Simulation summary

Calculations on the 99Ru Mössbauer spectrum of rhombohedral La6RuIrPt2 (R3) with r2SCAN meta-GGA yield a Ru Mössbauer isomer shift with respect to ruthenium metal of 0.29 mm/s, a ruthenium nuclear quadrupole coupling e²Qq of -0.09 mm/s, a Vzz at the Ru nucleus of -1.13 ×10²¹ V/m² and a (Vxx − Vyy)/Vzz at the Ru site of 0.00.
With r2SCAN meta-GGA, we obtain for Ag2Cr2SiS6 (C2/m) a Vzz at the Si nucleus of -1.05 ×10²¹ V/m² and a (Vxx − Vyy)/Vzz at the Si site of 0.19.
Calculations on orthorhombic Mn2Co3Zn (Cmmm) with r2SCAN meta-GGA yield a L* value of 75, a colour parameter a* of 0.00, a CIELAB yellow-blue coordinate b* of -5 and a CIELAB chroma of 5.
Calculations on monoclinic Cs3CeAc2Te6 (C2/m) with HSE06 hybrid DFT yield a computed bandgap energy of 2.4 eV.
With r2SCAN meta-GGA, we obtain for V5Ga2C3 (R-3m) a plasma energy ħω_p of 3.50 eV, a √⟨v_F²⟩ of 3.24 ×10⁵ m/s, a ρ·λ of 14.7 ×10⁻¹⁶ Ω m², an ωp,min of 1.40 eV, a Drude plasma energy (maximum over directions) of 4.17 eV and a resistivity–mean free path product along the best axis of 10.6 ×10⁻¹⁶ Ω m².
Calculations on orthorhombic SrMg2Ag3 (Cmcm) with r2SCAN meta-GGA yield a Sr 4d partial density of states at the Fermi level per eV per Sr atom of 0.70 and an Ag 4d partial density of states at the Fermi level per eV per Ag atom of 0.028.
With r²SCAN shifted to the HSE06 gap, we obtain for orthorhombic KP4N7 (Pnma) a refractive index at 589 nm for light polarized along a of 1.96, a refractive index along the b axis at 589 nm of 1.99 and an index of refraction along c at a wavelength of 589 nm of 1.95.
With r2SCAN meta-GGA, we obtain for monoclinic Mg2Cu2Al3 (C2/m) a stiffness coefficient c44 of 72.9 GPa, a stiffness coefficient c55 of 45.5 GPa, a stiffness coefficient c66 of 33.2 GPa, a stiffness coefficient c15 of 6.6 GPa, a stiffness coefficient c25 of -0.5 GPa and a stiffness coefficient c35 of 19.0 GPa.
With r²SCAN+rVV10, we obtain for monoclinic Na2SiSe4 (C2/m) a Vzz at the Si nucleus of -3.01 ×10²¹ V/m² and a (Vxx − Vyy)/Vzz at the Si site of 0.26.
Calculations on trigonal Pt2SbAs (P3m1) with r2SCAN meta-GGA yield a number of 5d electrons per platinum atom in filled states of 8.9, a DOS-weighted average of E − EF over occupied Pt 5d states of -3.49 eV, a number of 5s electrons per antimony atom in filled states of 1.7, a DOS-weighted average of E − EF over occupied Sb 5s states of -9.50 eV, a number of 5p electrons per antimony atom in filled states of 3.1 and a DOS-weighted average of E − EF over occupied Sb 5p states of -3.68 eV.
Calculations on trigonal NaCaMnBr6 (P312) with r²SCAN+U+rVV10 yield a cell volume per atom of 29 Å³/atom.
With r2SCAN meta-GGA, we obtain for rhombohedral Ag6UF12 (R-3) an E_f of -2.0 eV/atom.